Computed values

Within spin-polarized r2SCAN+rVV10 on geometries relaxed without spin, a parallel-plate capacitor of wurtzite-type Al0.67Sc0.33N(0001) with both Pt(111) plates grounded (8 cation planes thick, ordered alloy with zigzag chains of the rarer cation, fcc Pt strained to fit the film, abrupt single-domain model, polarized from bottom to top, with one added N atom in the layer of cation plane 5 from the bottom, one per 55 Å², neutral cell) (remark: not checked against measurements) is found to have a nitrogen insertion energy referenced to N2 at 0 K, uncorrected of 3.11 eV.

a shorted thin-film capacitor of wurtzite-structured Al0.67Sc0.33N(0001) with Ti-terminated TiN(111) as top and bottom electrodes (8 cation planes thick, ordered alloy with zigzag chains of the rarer cation, rock-salt TiN strained to fit the film, abrupt single-domain model, polarized from bottom to top, with one added N atom in the bottom electrode, one per 55 Å², neutral cell) was studied in RPBE on r2SCAN+rVV10 geometries (remark: not checked against measurements; the electrode is strained by up to 5.6%; an electrode reconstructed; the added atom left the layer that it was put in), where its nitrogen insertion energy referenced to N2 at 0 K, uncorrected equals 5.35 eV.